DFT results

| crystal | symmetry | system | method | remark | result | experiment |
|---|---|---|---|---|---|---|
| SrIn4Bi2 | C2/m | - | hybrid DFT (HSE06) | - | lowest optical-branch frequency at the BZ center (negative for an imaginary mode) 28.42 cm⁻¹ | - |
| orthorhombic Hf3TeSe | Cmcm, #63 | - | HSE12s | doubtful: it includes the strain energy of another functional's geometry | mixing energy relative to Hf3Te2 and Hf3Se2 in the I4/mmm structure 6.278 meV per atom | - |
| monoclinic Rb4IrO4 | C2/m, #12 | - | hybrid DFT (HSE06) | - | electron effective mass 3.16 mₑ | - |
| tetragonal Ge5SSe2Te2 | I4mm, #107 | - | r2SCAN+SOC | - | calculated band-gap energy 0.31 eV | - |
| tetragonal OCl2 | I4_1/amd, #141 | - | r2SCAN+D3(BJ) | - | volume per atom 21.6 A^3/atom | - |
| orthorhombic BaScAgSe3 | Cmcm, #63 | - | DFT (r2SCAN) | - | heat of formation -1.66 eV/atom | - |
| trigonal Y3AsS2 | P-3m1, #164 | - | DFT (r2SCAN) | - | mass density 5.036 g/cm^3; average nearest-neighbor distance ⟨d_NN⟩ 2.806 Å; unit cell dimension a 3.992 Å; lattice parameter c 9.694 Å; mean Y-site bond distance (CN = 6) 2.815 Å | - |
| cubic AlIn3N4 | P-43m, #215 | - | rSCAN | - | calculated direct band gap 0.914 eV | - |
| BaNi3O4 | Cmmm | - | optB86b-vdW | - | net magnetization 0.25 μ_B/atom | - |
| rhombohedral Sc2GaAl2N5 | R-3m, #166 | - | hybrid DFT (HSE06) | - | calculated direct band gap 2.730 eV; harmonic mean of the directional hole effective masses 0.590 mₑ | - |
| monoclinic Ba2N2H | C2/c, #15 | +2% biaxial strain in the (001) plane, other dimensions held | DFT (r2SCAN) | - | average nearest-neighbor distance ⟨d_NN⟩ 2.133 Å; shortest N–neighbor distance in the first coordination shell 1.280 Å; longest N bond length in the first coordination shell 1.280 Å | - |
| tetragonal Ti4IrAu | P4/mmm, #123 | - | PET-OMat-S (machine-learned potential) | - | elastic stiffness constant C44 97.99 GPa; polycrystalline Poisson's ratio ν (Hill average) 0.317; longitudinal acoustic velocity (polycrystalline average) 4.801 km s⁻¹; transverse wave speed c_T in a polycrystalline solid 2.485 km s⁻¹; Debye temperature from elastic constants 325.9 K | - |
| orthorhombic Zn2ScNO2 | Cmc2_1, #36 | - | DFT-LDA | - | calculated direct band gap 2.220 eV | - |
| cubic In3NbS4 | I-43m, #217 | - | AM05 | doubtful: it includes the strain energy of another functional's geometry | heat of formation -0.46 eV/atom | - |
| orthorhombic BaSrBeAs2 | Cmc2_1, #36 | - | hybrid DFT (HSE06) | doubtful: the gap is so narrow that the bands may be inverted | harmonic mean of the directional hole effective masses 0.304 mₑ | - |
| tetragonal tungsten semicarbide (W2C) | I4/mcm, #140 | - | DFT (PBEsol) | - | mass density 17.88 g/cm^3; average nearest-neighbor distance ⟨d_NN⟩ 2.318 Å; unit cell dimension a 5.258 Å; lattice parameter c 5.101 Å; mean C-site bond distance (CN = 10) 2.365 Å | W2C (hexagonal): density 17.13 g/cm³ |